* α-cristobalite SiO2(101) with 4.9 single silanols per nm², gain peak (mostly the O-H stretch of OH bonded to Si) in the infrared difference spectrum (after less before, reacting groups only, field normal to the surface, 20 cm-1 line width) of the step O-H* + SiMe3Cl → O-SiMe2Cl* + CH4, 1.6 nm² cell: r²SCAN+rVV10 (remark: not checked against measurements; the product may have lower forms) IR intensity gain per cell, expressed as a single line of equal peak height 4.7 km/mol
* Si(001)-(2×1) surface terminated with hydrogen except at the reaction site, gain peak (mostly the antisymmetric Si-H stretch of SiH3 bonded to Ge) in the infrared difference spectrum (after less before, reacting groups only, field normal to the surface, 20 cm-1 line width) of the step Si2H6(g) → SiH3* + SiH3* (at neighbouring atoms of two dimers in one row (bare Ge and bare Ge)), supercell cross-section 2.4 nm²: r²SCAN+rVV10 (remark: not checked against measurements; this method's intensities are noisy on Si and Ge, and weak ones by twofold or more; the product may have lower forms) IR intensity gain per cell, expressed as a single line of equal peak height 27 km/mol